Relaxed structures from a DFT study of Na on In's site in InAl7N8 (Cm)

They can include metastable forms and reference structures, such as a clean host or a free molecule. Learned potentials proposed many of the starting structures, and made any amorphous part.

A periodic cell (Al28In3N32Na, net moment 2 μB), relaxed in HSE06 with forces of up to 0.13 eV/Å left:
64
Lattice="-5.0701 6.3149 5.4776 5.0701 6.3149 -5.4776 -5.1002 6.3149 -5.4806" pbc="T T T"
Al -0.031 11.038 -8.241
N -0.719 9.475 -7.423
Al -2.6 9.475 -7.31
Al -2.507 12.62 -7.299
N -0.585 12.618 -7.273
Al -2.616 15.774 -7.29
N -2.916 6.326 -5.485
N 1.904 6.307 -5.454
Al -5.069 9.499 -5.479
N -3.148 9.475 -5.452
In -0.003 9.471 -5.482
N 2.102 9.47 -5.466
In -5.078 12.633 -5.481
N -2.973 12.62 -5.464
Al -0.096 6.313 -5.436
Al -0.021 12.625 -5.427
Al -5.116 15.826 -5.423
N -3.156 15.776 -5.448
Al -2.547 7.86 -4.542
Al 2.472 7.875 -4.524
N -5.746 10.929 -4.477
Al -2.54 11.047 -4.513
Al -2.554 14.205 -4.519
N -5.747 14.311 -4.476
N -5.76 17.253 -4.461
N -0.654 7.803 -4.448
N -5.795 8.1 -4.406
N -0.658 11.16 -4.443
N -3.178 4.712 -2.706
Al -0.009 4.753 -2.731
N 1.901 4.753 -2.705
Al -5.067 7.88 -2.673
N -3.171 7.903 -2.712
Al -0.014 7.865 -2.712
N 1.903 7.867 -2.7
Al -5.104 11.019 -2.73
N -3.192 11.016 -2.712
Al 0.02 11.013 -2.715
Al -5.11 14.235 -2.73
N -3.195 14.228 -2.713
N -0.776 12.631 -2.095
N -5.794 9.458 -1.957
N -0.71 6.302 -1.949
Al -2.508 3.157 -1.826
N -0.576 3.152 -1.81
Al -2.6 6.301 -1.827
Al -2.489 9.462 -1.821
N -0.569 9.462 -1.807
Al -7.587 12.627 -1.8
N -5.648 12.622 -1.841
Al -2.689 12.624 -1.822
N -3.142 6.312 0.031
In -5.072 9.473 -0.001
N -2.973 9.47 0.001
Al -7.651 11.082 0.935
Al -2.528 4.73 0.954
N -5.736 7.777 1.027
Al -2.522 7.9 0.95
N -5.746 11.138 1.017
Al -2.491 11.05 0.956
Al -5.046 7.922 2.746
N -3.155 4.738 2.766
N -3.157 7.879 2.762
Na -5.07 6.356 5.42

A periodic cell (Al28In3N32Na, charge +1, net moment 3 μB), relaxed in HSE06:
64
Lattice="-5.0701 6.3149 5.4776 5.0701 6.3149 -5.4776 -5.1002 6.3149 -5.4806" pbc="T T T"
Al 0.012 11.052 -8.158
N -0.724 9.486 -7.444
Al -2.61 9.482 -7.312
Al -2.512 12.631 -7.3
N -0.585 12.629 -7.281
Al -2.608 15.778 -7.309
N -2.96 6.315 -5.468
N 1.93 6.316 -5.458
Al -5.069 9.496 -5.479
N -3.146 9.48 -5.459
In -0.008 9.472 -5.485
N 2.1 9.468 -5.469
In -5.076 12.627 -5.482
N -2.971 12.628 -5.467
Al -5.068 15.763 -5.48
N -3.145 15.78 -5.456
Al -0.072 6.316 -5.448
Al -0.017 12.63 -5.424
N -0.669 7.795 -4.47
Al -2.563 7.885 -4.528
Al 2.494 7.889 -4.525
N -5.743 10.928 -4.478
Al -2.542 11.054 -4.517
N -0.659 11.163 -4.452
Al -2.54 14.205 -4.521
N -5.744 14.331 -4.479
N -5.773 8.092 -4.413
N -5.771 17.173 -4.416
N -3.166 4.718 -2.704
Al -0.018 4.762 -2.726
N 1.901 4.761 -2.715
Al -5.06 7.891 -2.681
N -3.168 7.91 -2.705
Al -0.019 7.868 -2.727
N 1.899 7.871 -2.715
Al -5.105 11.025 -2.729
N -3.192 11.028 -2.713
Al 0.025 11.021 -2.729
Al -5.106 14.234 -2.731
N -3.193 14.233 -2.717
N -0.759 12.63 -2.088
N -5.792 9.458 -1.964
N -0.704 6.315 -1.948
Al -2.496 3.154 -1.822
N -0.57 3.159 -1.814
Al -2.588 6.314 -1.819
Al -2.495 9.475 -1.824
N -0.57 9.47 -1.816
Al -7.601 12.63 -1.816
N -5.664 12.63 -1.831
Al -2.672 12.632 -1.836
N -3.14 6.315 0.033
In -5.076 9.472 -0.007
N -2.967 9.478 0.008
Na -0.061 12.633 -0.031
Al -7.633 11.061 0.949
Al -2.524 4.731 0.951
N -5.727 7.784 1.025
Al -2.525 7.898 0.951
Al -2.575 11.058 0.952
N -5.738 11.153 1.009
Al -5.044 7.925 2.748
N -3.154 4.745 2.763
N -3.153 7.884 2.763

A periodic cell (Al28In3N32Na, net moment 2 μB), relaxed in DD-RSH-CAM:
64
Lattice="-5.0701 6.3149 5.4776 5.0701 6.3149 -5.4776 -5.1002 6.3149 -5.4806" pbc="T T T"
Al 0.003 11.07 -8.148
N -0.726 9.497 -7.44
Al -2.618 9.489 -7.292
Al -2.509 12.643 -7.295
N -0.587 12.644 -7.272
Al -2.597 15.785 -7.313
N 1.909 6.321 -5.451
In -0.004 9.47 -5.477
N 2.098 9.481 -5.475
In -5.08 12.631 -5.478
N -2.971 12.638 -5.46
Al -5.066 15.764 -5.482
N -3.145 15.785 -5.454
Al -0.097 6.322 -5.435
Al -5.12 9.433 -5.416
N -3.154 9.484 -5.448
N -0.675 7.805 -4.456
Al -2.58 7.861 -4.543
Al 2.589 7.9 -4.524
N -5.755 8.007 -4.462
N -5.745 10.951 -4.474
Al -2.549 11.053 -4.518
Al -2.54 14.21 -4.511
N -5.744 14.346 -4.478
N -0.663 11.171 -4.45
N -5.794 17.157 -4.402
Al -5.104 7.915 -2.765
N -3.174 4.736 -2.71
Al -0.019 4.766 -2.707
N 1.897 4.767 -2.701
N -3.18 7.918 -2.707
Al -0.009 7.871 -2.731
N 1.902 7.879 -2.708
Al -5.109 11.031 -2.731
N -3.192 11.035 -2.711
Al 0.026 11.021 -2.735
Al -5.107 14.246 -2.73
N -3.193 14.242 -2.71
N -0.772 12.632 -2.087
N -0.71 6.327 -1.945
N -5.788 9.478 -1.948
Al -2.497 3.172 -1.819
N -0.578 3.17 -1.804
Al -2.598 6.335 -1.823
Al -2.508 9.473 -1.826
N -0.574 9.478 -1.812
Al -7.587 12.633 -1.796
N -5.647 12.643 -1.838
Al -2.692 12.637 -1.819
N -3.141 6.326 0.037
In -5.08 9.471 -0.007
N -2.968 9.484 0.011
N -7.989 12.617 -0.006
Na -0.002 12.583 -0.043
Al -5.092 6.324 0.056
Al -7.61 11.088 0.939
Al -2.517 4.733 0.951
N -5.73 7.784 1.039
Al -2.526 7.911 0.958
N -5.718 11.146 1.03
Al -2.6 11.072 0.958
N -3.157 4.752 2.762
Al -5.05 7.94 2.763
N -3.156 7.892 2.769

A periodic cell (Al28In3N32Na, charge +1, net moment 3 μB), relaxed in DD-RSH-CAM:
64
Lattice="-5.0701 6.3149 5.4776 5.0701 6.3149 -5.4776 -5.1002 6.3149 -5.4806" pbc="T T T"
Al 0.017 11.056 -8.149
N -0.72 9.492 -7.447
Al -2.606 9.484 -7.31
Al -2.512 12.632 -7.296
N -0.583 12.634 -7.279
Al -2.608 15.781 -7.312
N -2.974 6.317 -5.469
N 1.939 6.317 -5.456
Al -5.062 9.509 -5.481
N -3.141 9.481 -5.456
In -0.011 9.478 -5.483
N 2.102 9.471 -5.47
In -5.077 12.636 -5.477
N -2.969 12.634 -5.465
Al -5.062 15.759 -5.48
N -3.142 15.784 -5.458
Al -0.084 6.317 -5.446
N -0.661 7.795 -4.464
Al -2.557 7.868 -4.537
Al 2.479 7.894 -4.523
N -5.743 10.929 -4.478
Al -2.536 11.058 -4.52
Al -2.538 14.208 -4.517
N -5.741 14.339 -4.476
N -5.779 8.101 -4.406
N -0.656 11.167 -4.448
N -5.78 17.161 -4.403
N -3.165 4.724 -2.705
Al -0.018 4.767 -2.725
N 1.899 4.762 -2.712
Al -5.05 7.896 -2.669
N -3.163 7.912 -2.705
Al -0.018 7.87 -2.725
N 1.899 7.872 -2.712
Al -5.106 11.028 -2.731
N -3.192 11.029 -2.717
Al 0.032 11.019 -2.731
Al -5.105 14.238 -2.73
N -3.191 14.234 -2.713
N -0.761 12.632 -2.089
N -5.792 9.459 -1.969
N -0.702 6.318 -1.947
Al -2.495 3.159 -1.823
N -0.569 3.161 -1.812
Al -2.583 6.318 -1.819
Al -2.496 9.477 -1.822
N -0.57 9.475 -1.811
Al -7.601 12.633 -1.797
N -5.659 12.633 -1.832
Al -2.681 12.631 -1.837
N -3.136 6.318 0.034
In -5.082 9.475 -0.006
N -2.971 9.478 0.009
Na -0.071 12.634 -0.02
Al -5.085 6.317 0.06
Al -7.627 11.081 0.941
Al -2.522 4.732 0.953
N -5.727 7.782 1.03
Al -2.52 7.903 0.953
Al -2.59 11.055 0.955
N -5.731 11.153 1.013
Al -5.04 7.93 2.747
N -3.151 4.748 2.764
N -3.151 7.888 2.764
